First-principles data

Within DFT (LDA), 2H-TaS2 (P63/mmc) (+3% biaxial strain in the (0001) plane, other dimensions held) is found to have a density of states within about 0.2 eV of the Fermi level of 0.863 states/eV per atom, an energy relative to the unstrained cell of 26.55 meV/atom and a mean in-plane stress, positive in tension of 7.710 GPa.
InGa$_3$NAs$_3$ (Pm, No. 6) was studied in AM05, where its density of states within about 0.2 eV of the Fermi level equals 0.049 states/eV per atom.